## amorphous In-Ga-Zn oxide (In:Ga:Zn = 1:1:2), O atom (bonded to 1 In, 1 Ga and 1 Zn; 3.72 Å from the defect) at an O vacancy (charge 0; the missing O was bonded to 2 In and 1 Ga; nearest metals Ga at 1.5 Å, In at 1.7 Å, In at 2.2 Å, Ga at 3.3 Å and Ga at 3.5 Å)
r²SCAN results
remark: such values missed their lab check; a learned potential made the glass
¹⁷O quadrupole coupling constant (C_Q): 3.83 MHz
quadrupolar asymmetry: 0.42

## amorphous In-Ga-Zn-O (In:Ga:Zn = 1:3:6), O atom (of a hydroxyl; neighbours Zn at 1.96 Å (which has 4 O), Zn at 2.00 Å (4 O), Zn at 2.21 Å (4 O); H at 0.979 Å; 0.98 Å from the defect) at interstitial H (charge +1; as a hydroxyl; nearest metals Zn at 2.4 Å, Zn at 2.4 Å, Zn at 2.6 Å, Ga at 2.8 Å and Zn at 2.8 Å)
LAK on r2SCAN geometries results
remark: such values missed their lab check; a learned potential made the glass; includes a lasting rearrangement of the glass
¹⁷O quadrupole coupling constant (C_Q): -5.45 MHz
quadrupolar asymmetry: 0.42

## a-InGaO (In:Ga = 1:2), O atom (bonded to 2 In and 1 Ga; to 1 In and 2 Ga without the defect; 2.45 Å from the defect) at interstitial H (charge -1; as a hydroxyl; nearest metals Ga at 2.3 Å, Ga at 2.4 Å, Ga at 2.6 Å, Ga at 3.0 Å and In at 3.3 Å)
LAK on r2SCAN geometries results
remark: such values missed their lab check; a learned potential made the glass; metals trap two of the electrons, and in HSE06 such forms are almost never as stable as charge +1
¹⁷O quadrupole coupling constant (C_Q): -4.88 MHz

## amorphous In-Ga-Zn-O (In:Ga:Zn = 1:3:2), O atom (bonded to 1 In, 1 Ga and 2 Zn; 3.81 Å from the defect) at an O vacancy holding two H (charge +2; as one H on metal and a hydroxyl; the missing O was bonded to 2 Ga and 2 Zn; nearest metals Zn at 1.5 Å, Ga at 1.9 Å, Zn at 2.2 Å, Ga at 2.3 Å and Ga at 3.3 Å)
HSE06 on r2SCAN geometries results
remark: such values missed their lab check; a learned potential made the glass
¹⁷O quadrupole coupling constant (C_Q): 2.87 MHz

## amorphous In₂O₃, O atom (bonded to 3 In; 2.36 Å from the defect) at interstitial H (charge +1; as a hydroxyl; nearest metals In at 2.5 Å, In at 2.6 Å, In at 2.6 Å, In at 3.0 Å and In at 3.4 Å)
LAK on r2SCAN geometries results
remark: such values missed their lab check; a learned potential made the glass; the sign means little, as η is near 1
¹⁷O quadrupole coupling constant (C_Q): 4.23 MHz

## amorphous In-Ga-Zn-O (In:Ga:Zn = 3:2:1), O atom (bonded to 1 In and 2 Ga; 2.99 Å from the defect) at an O vacancy holding two H (charge 0; as two H on metals; the missing O was bonded to 1 In and 2 Ga; nearest metals Ga at 2.1 Å, In at 2.1 Å, Ga at 2.4 Å, Ga at 3.2 Å and In at 3.7 Å)
r²SCAN results
remark: such values missed their lab check; a learned potential made the glass
¹⁷O quadrupole coupling constant (C_Q): 5.22 MHz
quadrupolar asymmetry: 0.58

## amorphous Ga-Zn oxide (Ga:Zn = 5:1), O atom (bonded to 3 Ga; 2.78 Å from the defect) at an O vacancy (charge +2; the missing O was bonded to 3 Ga; nearest metals Ga at 2.2 Å, Ga at 2.5 Å, Ga at 2.6 Å, Ga at 3.1 Å and Zn at 3.1 Å)
r²SCAN results
remark: such values missed their lab check; a learned potential made the glass
¹⁷O quadrupole coupling constant (C_Q): 4.33 MHz
quadrupolar asymmetry: 0.51

## amorphous In-Ga-Zn-O (In:Ga:Zn = 2:1:3), O atom (bonded to 3 In and 1 Zn at 2.02 to 2.39 Å), defect-free, quenched sample 5
HSE06 on r2SCAN geometries results
remark: such values missed their lab check; a learned potential made the glass
¹⁷O quadrupole coupling constant (C_Q): 3.15 MHz

## amorphous In-Ga-Zn-O (In:Ga:Zn = 3:1:1), O atom (neighbours In at 2.14 Å (which has 4 O), In at 2.14 Å (4 O), In at 2.17 Å (6 O), Zn at 2.19 Å (4 O); 1.96 Å from the defect) at an O vacancy holding one H (charge -1; as H on metal; the missing O was bonded to 3 In and 1 Zn; nearest metals In at 2.0 Å, Zn at 2.2 Å, In at 2.3 Å, In at 2.3 Å and Ga at 3.0 Å)
LAK on r2SCAN geometries results
remark: such values missed their lab check; a learned potential made the glass; it may ionize in a larger cell; metals trap two of the electrons, and in HSE06 such forms are almost never as stable as charge +1; includes a lasting rearrangement of the glass
¹⁷O quadrupole coupling constant (C_Q): -2.11 MHz
quadrupolar asymmetry: 0.81

## amorphous In-Ga-Zn-O (In:Ga:Zn = 1:4:1), O atom (bonded to 1 In, 1 Ga and 2 Zn; 3.90 Å from the defect) at interstitial H (charge +1; as a hydroxyl; nearest metals Ga at 2.4 Å, Ga at 2.4 Å, Zn at 2.4 Å, Ga at 2.8 Å and Zn at 3.1 Å)
HSE06 on r2SCAN geometries results
remark: such values missed their lab check; a learned potential made the glass
¹⁷O quadrupole coupling constant (C_Q): 2.10 MHz

## amorphous Ga2O3, O atom (bonded to 3 Ga; 2.86 Å from the defect) at an O vacancy holding two H (charge 0; as two H on metals; the missing O was bonded to 3 Ga; nearest metals Ga at 1.8 Å, Ga at 1.9 Å, Ga at 2.0 Å, Ga at 2.8 Å and Ga at 3.2 Å)
LAK on r2SCAN geometries results
remark: such values missed their lab check; a learned potential made the glass
¹⁷O quadrupole coupling constant (C_Q): 6.32 MHz

## amorphous In-Ga-Zn-O (In:Ga:Zn = 2:3:1), O atom (bonded to 1 In, 2 Ga and 1 Zn; 3.69 Å from the defect) at an O vacancy holding two H (charge +2; as one H on metal and a hydroxyl; the missing O was bonded to 2 In and 1 Ga; nearest metals Ga at 1.8 Å, In at 2.1 Å, In at 2.5 Å, Ga at 2.9 Å and Zn at 3.1 Å)
r²SCAN results
remark: such values missed their lab check; a learned potential made the glass
¹⁷O quadrupole coupling constant (C_Q): -1.38 MHz
quadrupolar asymmetry: 0.49

## amorphous In-Zn oxide (In:Zn = 1:1), O atom (bonded to 2 In and 2 Zn at 1.94 to 2.27 Å), defect-free, quenched sample 5
r²SCAN results
remark: such values missed their lab check; a learned potential made the glass; the sign means little, as η is near 1
¹⁷O quadrupole coupling constant (C_Q): -0.86 MHz
quadrupolar asymmetry: 0.93

## a-InZnO (In:Zn = 2:1), O atom (bonded to 3 In and 1 Zn; 2.97 Å from the defect) at an O vacancy (charge 0; the missing O was bonded to 3 In and 1 Zn; nearest metals In at 2.0 Å, In at 2.1 Å, In at 2.5 Å, Zn at 2.8 Å and In at 3.0 Å)
LAK on r2SCAN geometries results
remark: such values missed their lab check; a learned potential made the glass; it may ionize in a larger cell; the sign means little, as η is near 1
¹⁷O quadrupole coupling constant (C_Q): 2.63 MHz

## a-InZnO (In:Zn = 5:1), O atom (bonded to 3 In and 1 Zn; 3.09 Å from the defect) at an O vacancy (charge 0; the missing O was bonded to 4 In; nearest metals In at 1.9 Å, In at 2.3 Å, In at 2.5 Å, In at 2.7 Å and Zn at 3.1 Å)
r²SCAN results
remark: such values missed their lab check; a learned potential made the glass; it may ionize in a larger cell
¹⁷O quadrupole coupling constant (C_Q): -2.09 MHz
quadrupolar asymmetry: 0.88

## a-GaZnO (Ga:Zn = 1:1), O atom (bonded to 1 Ga and 2 Zn; 3.66 Å from the defect) at an O vacancy (charge 0; the missing O was bonded to 3 Ga; nearest metals Ga at 1.5 Å, Ga at 1.9 Å, Ga at 2.1 Å, Zn at 3.2 Å and Zn at 3.6 Å)
r²SCAN results
remark: such values missed their lab check; a learned potential made the glass; includes a lasting rearrangement of the glass
¹⁷O quadrupole coupling constant (C_Q): 4.75 MHz
quadrupolar asymmetry: 0.47